Calculated properties

Q: What does r²SCAN+U give for triclinic CuNi2Mn3(PO4)6 (P1, #1)?
A: The volume is 11.5 Å^3/atom.

Task: estimate the DFT-r2SCAN result for tetragonal Mg5Au4Sn (P4/mmm, #123).
Answer: DOS(EF) 0.28 per eV per atom

Task: estimate the DFT-r2SCAN result for Mg3NbPd12 (P4/mmm).
Answer: calculated Eg 0.00 eV

Q: What does DFT-r2SCAN give for Ba2SrBiO6 (P21/c)?
A: The volume scaling exponent of the magnetic moment is 0.20 and the modulus of hydrostatic compression is 90.9 GPa.

Q: What does DFT-r2SCAN give for cubic spinel cadmium indium oxide?
A: The modulus of elasticity in shear is 47.7 GPa, the modulus of elasticity is 129 GPa, the Poisson's coefficient ν is 0.35, the calculated density is 6.93 g cm⁻³, the modulus of hydrostatic compression is 147 GPa and the universal anisotropy index A^U is 0.68.
In experiments on it, the density is 6.92 g/cm³ (spinel, powder).

Q: What does DFT-r2SCAN give for monoclinic K2LiBP2O8 (P2_1/c, #14)?
A: The K 3p electron count per atom (filled states) is 6.0, the mean energy of the filled potassium 3p states measured from the valence band edge is -11.04 eV, the B 2p electron count per atom (filled states) is 1.1, the mean energy of the filled boron 2p states measured from the valence band edge is -6.75 eV, the P 3p electron count per atom (filled states) is 1.1 and the mean energy of the filled phosphorus 3p states measured from the valence band edge is -4.98 eV.

Task: estimate the r²SCAN+rVV10 result for tetragonal Ag3SiSe4 (I-42m, #121).
Answer: mean atoms-in-molecules (AIM) basin volume for Ag 22.8 Å³, mean atoms-in-molecules (AIM) basin volume for Si 8.7 Å³ and mean atoms-in-molecules (AIM) basin volume for Se 29.9 Å³

Task: estimate the DFT-r2SCAN result for monoclinic Hg2VO3(PO4) (Cm, #8).
Answer: m*_DOS (electrons) 1.5 m_e, 300 K effective density of conduction-band states NC 4.7e+19 per cm³, energy separation to the next conduction band 0.04 eV, hole mass 1.4 m_e, m*_DOS,h 1.9 m_e and VB effective density of states at 300 K 6.8e+19 per cm³

Task: estimate the DFT-r2SCAN result for orthorhombic Ti3FeIr2GaAl2 (Amm2, #38).
Answer: Fe atomic magnetic moment μ(Fe) 2.15 Bohr magnetons

Q: What does r²SCAN+rVV10 give for tetragonal Cs2MgI2Br2 (I4/mmm, #139)?
A: The mean atoms-in-molecules (AIM) basin volume for Cs is 40.9 Å³, the mean atoms-in-molecules (AIM) basin volume for Mg is 6.2 Å³, the mean atoms-in-molecules (AIM) basin volume for I is 46.9 Å³ and the mean atoms-in-molecules (AIM) basin volume for Br is 46.2 Å³.

Task: estimate the r²SCAN+rVV10 result for orthorhombic Ag2SnSe3 (Cmc2_1, #36).
Answer: mean energy of the filled selenium 4p states measured from the valence band edge -2.99 eV

Task: estimate the DFT-r2SCAN result for hexagonal La2Ni3Ga (P6_3/mmc, #194).
Answer: mean atoms-in-molecules (AIM) basin volume for La 22.4 Å³, mean atoms-in-molecules (AIM) basin volume for Ni 18.8 Å³ and mean atoms-in-molecules (AIM) basin volume for Ga 20.5 Å³

Q: What does r²SCAN+U give for tetragonal Cs2PuBr4 (I4/mmm, #139)?
A: The shortest Pu–Br bond length is 2.95 angstrom and the shortest Cs–Br bond length is 3.56 angstrom.

Q: What does r²SCAN+rVV10 give for monoclinic Hf2TaSe6 (C2/m, #12)?
A: The modulus of elasticity in shear is 20.7 GPa, the modulus of elasticity is 52.4 GPa, the Poisson's coefficient ν is 0.26, the calculated density is 7.60 g cm⁻³, the modulus of hydrostatic compression is 30.5 GPa and the universal anisotropy index A^U is 7.5.

Task: estimate the DFT-r2SCAN result for cubic BaRhGa (P2_13, #198).
Answer: Vzz at the Ba nucleus -1.63 ×10²¹ V/m², Ba-site field-gradient asymmetry parameter 0.00, Ba NQCC (absolute value) 9.31 MHz, highest-frequency Ba NQR line 4.66 MHz, Vzz at the Rh nucleus 5.84 ×10²¹ V/m² and Rh-site field-gradient asymmetry parameter 0.00

Q: What does r²SCAN+U give for triclinic MgGe4V8O16F8 (P1, #1)?
A: The E_hull is 95 meV per atom and the calculated density is 4.37 g cm⁻³.

Q: What does DFT-r2SCAN give for orthorhombic Ta2Ni3Ir3 (Pmmm, #47)?
A: The interband ε2 at 0.5 eV is 58, the interband ε2 at 0.75 eV is 46, the interband ε2 at 1 eV is 36, the interband ε2 at 1.25 eV is 29, the interband ε2 at 1.5 eV is 30 and the interband ε2 at 2 eV is 40.

Q: What does DFT-r2SCAN give for Sr6La3Cu3Ti3O20 (Cm)?
A: The volume is 13.0 Å^3/atom.

Q: What does r²SCAN+rVV10 give for Rb2U2PuTe6 (C2/m)?
A: The largest sphere-integrated spin magnetic moment is 4.97 Bohr magnetons.

Task: estimate the r²SCAN+U result for monoclinic MnPtPuO6 (C2/c, #15).
Answer: volume 11.8 Å^3/atom

Task: estimate the DFT-r2SCAN result for La3Pd2Ga3 (P-62m).
Answer: plasma frequency 3.69 eV, Fermi velocity vF (rms) 4.05 ×10⁵ m/s, ρλ 15.2 ×10⁻¹⁶ Ω m², ωp,min 2.90 eV, largest intraband plasma frequency 4.90 eV and product of resistivity and electron mean free path along the most favourable axis 8.55 ×10⁻¹⁶ Ω m²

Q: What does r²SCAN+rVV10 give for orthorhombic Tl3IBr4 (Pmmn, #59)?
A: The E_hull is 122 meV per atom, the cohesive energy is 2.44 eV per atom, the calculated density is 5.26 g cm⁻³ and the formation energy per atom including spin-orbit coupling is -0.573 eV per atom.

Task: estimate the DFT-r2SCAN result for orthorhombic Ca6Au5P (Cmmm, #65).
Answer: formation energy -0.89 eV per atom

Task: estimate the r²SCAN+rVV10 result for triclinic C6H10Cl2N2O (P-1, #2).
Answer: CBM effective mass 4.00 m_e

Task: estimate the DFT-r2SCAN result for Rh4Zn3As (P4/mmm).
Answer: volume-normalised absorption cross-section of a small spherical particle in water over 400–700 nm 14 μm²/μm³ and volume-normalised absorption cross-section of a small spherical particle in water over 700–1350 nm 5.2 μm²/μm³

Task: estimate the DFT-r2SCAN result for orthorhombic SrCa2Zn2 (Cmmm, #65).
Answer: mean atoms-in-molecules (AIM) basin volume for Sr 32.2 Å³, mean atoms-in-molecules (AIM) basin volume for Ca 22.6 Å³ and mean atoms-in-molecules (AIM) basin volume for Zn 37.4 Å³

Task: estimate the DFT-HSE06 result for monoclinic RbLiLaBr5 (C2/c, #15).
Answer: calculated Eg 5.36 eV

Q: What does r²SCAN+rVV10 give for orthorhombic Bi2SeS2 (Immm, #71)?
A: The calculated direct-gap volume deformation potential aV is 3.73 eV and the modulus of hydrostatic compression is 35.8 GPa.

Q: What does r²SCAN+U give for monoclinic Ba2AcUO6 (P2_1/c, #14)?
A: The net magnetic moment μ is 0.10 μ_B/atom.

Task: estimate the DFT-r2SCAN result for tetragonal La2Zn5Si3 (P-4m2, #115).
Answer: interband ε2 at 3 eV 14 and interband ε2 at 5 eV 7.7

Q: What does r²SCAN+rVV10 give for monoclinic C10H8Cl2N2S2Sn (C2/c, #15)?
A: The 44 component of the elastic stiffness tensor in Voigt notation is 8.3 GPa, the 55 component of the elastic stiffness tensor in Voigt notation is 8.1 GPa, the 66 component of the elastic stiffness tensor in Voigt notation is 7.2 GPa, the 15 component of the elastic stiffness tensor in Voigt notation is 2.2 GPa, the 25 component of the elastic stiffness tensor in Voigt notation is -3.4 GPa and the 35 component of the elastic stiffness tensor in Voigt notation is 2.3 GPa.

Q: What does r²SCAN+U give for tetragonal K2UMoO6 (I4/mmm, #139)?
A: The calculated smallest valence-to-conduction band separation at the same k-point is 1.06 eV and the calculated Eg (with SOC) is 0.94 eV.